Simulation summary

third TS of the aqueous InCl2(H2O)-AsH2 + HF reaction (In-As bond-breaking pathway, cluster model of InAs), 3 further explicit waters, etchant at 1 mol/L, a path on which the metal first binds the new group; at this point: In-As breaks by B3LYP-D4/C-PCM (remark: the vibrations don't confirm a saddle) => interatomic distance r(In-As) for the bond to the departing group 3.712 Å, modulus of the imaginary frequency ωi 28 cm^-1
an O vacancy in amorphous In-Ga-Zn oxide (In:Ga:Zn = 1:4:1), 174-atom sample no. 3 by HISS + transition-state theory with r²SCAN prefactors (remark: a learned potential made the glass; not checked against measurements) => activation energy for defect diffusion (charge +2, 100–400 °C) 1.53 eV, lg(D0 / cm² s⁻¹), charge state +2, Arrhenius fit over 100–400 °C -1.5
Te1 Zn1, substitutional Cr impurity at the Zn site (CrZn) by r²SCAN+rVV10 => unpaired electron number in the q = +1 state 3, unpaired electron number in the q = 0 state 4, unpaired electron number in the q = -1 state 5, Cr site-projected magnetic moment inside the PAW augmentation sphere, defect charge +1 3.19 Bohr magnetons, Cr site-projected magnetic moment inside the PAW augmentation sphere, defect charge 0 3.43 Bohr magnetons, Cr site-projected magnetic moment inside the PAW augmentation sphere, defect charge -1 3.70 Bohr magnetons
bare (111)-oriented copper surface, surface Cu atom (bonded to 9 Cu, and to Si of the adsorbate; level with the adsorbate-free surface's top heavy atom) beside reacted SiMeCl3 (split into CH3Cl2Si (on Cu) and Cl (on Cu)), adsorption density 1.14 nm⁻² by r²SCAN ΔSCF on r²SCAN+rVV10 geometries (remark: its lab check passed, but had no case like this; other products may be lower) => Cu 2p3/2 core-level binding energy (CLBE, Fermi-level reference, aligned to one measured peak) 933.24 eV, copper 2p3/2 core-electron binding energy shift (ΔCEBE) from the same level in the substrate 0.44 eV, Cu 2p3/2 BE shift from the substrate line (initial-state part only) 0.63 eV, screening component of the substrate-referenced copper 2p3/2 binding-energy shift -0.19 eV
F on O's site in amorphous In-Zn oxide (In:Zn = 5:1), mean over sites by DD-PBE0 (remark: a learned potential made the glass; not checked against measurements; the sites that gave a value needn't be typical) => energy change on filling the oxygen vacancy from ½F2 (charge +2 before and +1 after, Fermi level at the conduction band edge, negative if favourable) -4.18 eV, energy change on filling the oxygen vacancy from ½F2 (charge 0 before and +1 after, Fermi level at the conduction band edge, negative if favourable) -4.78 eV
gas-phase reaction Sc(NEtMe)3 → Sc(NEtMe)2 + NEtMe by ωB97M(2)//PBE0-D3(BJ) (remark: not checked against measurements) => DH_298 (bond dissociation enthalpy) 364.1 kJ mol⁻¹
wurtzite AlN with Ca on 33.3% of the cation sites and Ta on 16.7% of the cation sites, stress-free, one quasi-random Al24Ca16Ta8N48 cell by LDA (remark: the same calculation in HSE06 missed its lab check) => calculated band-gap energy (counting any defect levels) 1.50 eV
wz-ZnO:Na,Sc with 4.17% Na and 4.17% Sc as percentages of all cation sites, stress-free, single Zn44Na2Sc2O48 special quasirandom structure, collective polarization reversal through the hexagonal-BN-like intermediate by PBEsol (remark: the same calculation in r2SCAN+rVV10 missed its lab check; real films switch at far lower fields) => Ec (intrinsic, max. path slope, forward) 15.0 MV/cm, theoretical intrinsic coercivity from the steepest slope of the polarization-reversal path, backward 14.3 MV/cm
Mg1 O1, substitutional Bi impurity at the Mg site (BiMg), q = +1, defect density 1×10²⁰ cm⁻³, without phonon-carrier scattering by PBEsol (partly with r²SCAN force constants) + T-matrix and Boltzmann transport (remark: the same calculation in r2SCAN missed its lab check on dopants that give free carriers; the defect's scattering is probably a little low) => reduction in lattice thermal conductivity at 300 K 40 %, Δ(1/κ) at 300 K 12 m K/kW
pair of neutral O and Cd atoms in vacuum, lowest-energy state found, separate α and β spatial orbitals by scalar-relativistic r²SCAN => ⟨S²⟩(R = 1.8 Å) 0.00, ⟨S²⟩(R = 2 Å) 2.01
pristine Cu(111) against a methylated amorphous SiO2 model of SiOCH bearing 2.8 Si-CH3 and 1.4 OH groups per nm², initial uptake of bis(ethylcyclopentadienyl)ruthenium after the inhibitor acetylacetone (enol) (100 Pa; a layer with a one-molecule gap in each cell wherever it stays), precursor pressure of 10 Pa by transition-state theory on r²SCAN+rVV10 (no better than guessing on published processes) (remark: this method missed its lab check on sticking probabilities; first steps on ideal surfaces, not a film's selectivity; one patch of a glass that a learned potential made; the slab may have a lower form; this approach missed its lab check on selectivity; uptake on Cu(111) may be too high; uptake on SiOCH may be too high) => log10(R_Cu(111)/R_SiOCH) for uptake at 250 °C 7.4, log10(R_Cu(111)/R_SiOCH) for uptake at 350 °C 5.5
a-InGaZnO4 (cooling rate 3 K/ps), O atom (bonded to 1 In, 1 Ga and 1 Zn; to 1 In, 1 Ga and 2 Zn without the defect; 2.71 Å from the defect) at an O vacancy (charge +2; the missing O was bonded to 1 In, 2 Ga and 1 Zn; nearest metals In at 2.2 Å, Zn at 2.4 Å, Ga at 2.5 Å, Ga at 2.8 Å and In at 3.1 Å) by LAK on r²SCAN geometries (remark: such values missed their lab check; a learned potential made the glass) => ¹⁷O quadrupole coupling C_Q (eQV_zz/h) 4.16 MHz
gas-phase ion-pair formation e⁻ + GeH2(thf) → GeH2⁻ + THF⁺ + e⁻, thf: tetrahydrofuran by r²SCAN-D4//ωB97X-D3(BJ) (remark: not checked against measurements) => thermochemical onset at 0 K 8.46 eV
perovskite SrHfO3 with 1 Hf vacancy and 2 O vacancies in 8 formula units, lowest arrangement found, stress-free, space group P1, pseudocubic axes a ≤ b ≤ c by PBEsol on r²SCAN+rVV10 geometries (remark: this method missed its lab check) => a-axis high-frequency permittivity ε∞ 4.18, ε∞ along b 4.16, optical dielectric constant along the c axis 4.17
the aqueous oxidation of the Si-B bond of SiH2(OH)-BH3⁻ (a cluster model of boron-doped silicon) by H2O2, 3 further explicit waters, etchant at 1 mol/L, one-step oxidation by r²SCAN-D4/SMD//B3LYP-D4 (remark: this method missed its lab check; B3LYP-D4 and ωB97M-V disagree, so the saddle may be misplaced) => overall free-energy barrier ΔG‡ (25 °C, largest climb from the reactants or any earlier minimum) 76.3 kJ mol⁻¹, log10 of the reaction rate per bond in 1/s from the Eyring equation at 25 °C with 1 M etchant -0.6
ScH2⁺ + H + 2e⁻ channel in electron ionization of gaseous ScH3 by ωB97M-V//ωB97X-D3(BJ) (remark: not checked against measurements; a ground state's spin is unsure) => thermochemical onset at 0 K 9.68 eV